* Mg3TeSe2 in #9: r²SCAN+rVV10 and r²SCAN elastic constant C11 72.6 GPa, elastic constant C12 35.7 GPa, elastic constant C13 30.7 GPa, elastic constant C22 72.4 GPa, elastic constant C23 31.0 GPa, elastic constant C33 77.1 GPa
* MgIn2O4 in #91: r²SCAN elastic constant C11 248 GPa, elastic constant C12 85.4 GPa, elastic constant C13 133 GPa, elastic constant C33 204 GPa, elastic constant C44 82.5 GPa, elastic constant C66 34.3 GPa
* SnGeS2 in #26: r²SCAN+rVV10 and r²SCAN elastic constant C11 90.3 GPa, elastic constant C12 35.2 GPa, elastic constant C13 17.4 GPa, elastic constant C22 39.8 GPa, elastic constant C23 15.3 GPa, elastic constant C33 54.1 GPa
* Y2(CO3)3 in #199: r²SCAN elastic constant C11 152 GPa, elastic constant C12 28.8 GPa, elastic constant C44 19.2 GPa
* Mg2InTaO6 in #146: r²SCAN elastic constant C15 -5.5 GPa
* Ca2GaRhO5 in #36: r²SCAN elastic constant C44 54.1 GPa, elastic constant C55 38.8 GPa, elastic constant C66 60.7 GPa
* LuYO2(O2) in #8: r²SCAN elastic constant C11 254 GPa, elastic constant C12 151 GPa, elastic constant C13 112 GPa, elastic constant C22 241 GPa, elastic constant C23 123 GPa, elastic constant C33 230 GPa
* V3O4F2 in #31: PBEsol+U elastic constant C44 163 GPa, elastic constant C55 85.1 GPa, elastic constant C66 81.8 GPa
* La3VO6 in Cmc21: r²SCAN+U and HSE06 elastic constant C11 186 GPa, elastic constant C12 71.6 GPa, elastic constant C13 88.7 GPa, elastic constant C22 182 GPa, elastic constant C23 86.5 GPa, elastic constant C33 234 GPa
* Mg2FeSbO6 in #146: r²SCAN+U and HSE06 elastic constant C15 3.7 GPa
* NaCaBe2(BO3)2F in #9: r²SCAN elastic constant C44 37.1 GPa, elastic constant C55 34.5 GPa, elastic constant C66 86.2 GPa, elastic constant C15 -1.6 GPa, elastic constant C25 8.5 GPa, elastic constant C35 -0.1 GPa
* BiRuO4 in #7: r²SCAN and PBEsol+U elastic constant C44 108 GPa, elastic constant C55 49.1 GPa, elastic constant C66 28.8 GPa, elastic constant C15 24.3 GPa, elastic constant C25 -15.0 GPa, elastic constant C35 25.5 GPa
* GeO2 in #40: r²SCAN elastic constant C44 19.5 GPa, elastic constant C55 17.2 GPa, elastic constant C66 18.9 GPa
* Na4SnO3 in #9: r²SCAN elastic constant C44 25.3 GPa, elastic constant C55 25.8 GPa, elastic constant C66 27.2 GPa, elastic constant C15 4.1 GPa, elastic constant C25 -0.4 GPa, elastic constant C35 8.2 GPa
* InGa3O6 in #8: r²SCAN elastic constant C46 10.6 GPa
* CdBeSe2 in #26: r²SCAN elastic constant C44 25.8 GPa, elastic constant C55 22.9 GPa, elastic constant C66 22.0 GPa
* BaMnSnF6 in #143: r²SCAN+U and HSE06 elastic constant C11 88.8 GPa, elastic constant C12 42.9 GPa, elastic constant C13 34.8 GPa, elastic constant C33 61.7 GPa, elastic constant C44 25.2 GPa, elastic constant C14 1.7 GPa
* BiFe2InO6 in #146: r²SCAN+U and HSE06 elastic constant C11 294 GPa, elastic constant C12 148 GPa, elastic constant C13 94.5 GPa, elastic constant C33 201 GPa, elastic constant C44 64.5 GPa, elastic constant C14 8.5 GPa
* AgInGeSe4 in #82: r²SCAN+rVV10 and r²SCAN elastic constant C16 1.4 GPa
* BaHgS2 in #26: r²SCAN+rVV10 and r²SCAN elastic constant C11 72.7 GPa, elastic constant C12 30.0 GPa, elastic constant C13 26.3 GPa, elastic constant C22 64.1 GPa, elastic constant C23 33.1 GPa, elastic constant C33 66.9 GPa
* BaCaCdSb2 in #36: r²SCAN+rVV10 and r²SCAN elastic constant C44 17.6 GPa, elastic constant C55 24.9 GPa, elastic constant C66 38.4 GPa
* VC10N2H8F3 in #23: r²SCAN+rVV10 and HSE06 elastic constant C11 81.7 GPa, elastic constant C12 11.5 GPa, elastic constant C13 5.6 GPa, elastic constant C22 42.4 GPa, elastic constant C23 9.5 GPa, elastic constant C33 260 GPa
* La6Al2SiS14 in P3: r²SCAN elastic constant C15 2.3 GPa
* half-Heusler YNiBi in #216: r²SCAN elastic constant C11 182 GPa, elastic constant C12 40.9 GPa, elastic constant C44 46.1 GPa